## In₄GaAl₃P₈ (P-4m2, tetragonal)
PET-OMat-S (machine-learned potential) results
bulk modulus: 70 GPa

## TiMoGe₂Si₂ (C2, monoclinic)
MACE-MPA-0 (machine-learned potential) results
bulk modulus: 158 GPa

## Ba₂Ag₂AsSb (P-6m2, hexagonal)
HSE results
bulk modulus: 44 GPa

## ZnCN₂ (I-4m2, tetragonal)
GGA-PBEsol results
bulk modulus: 89 GPa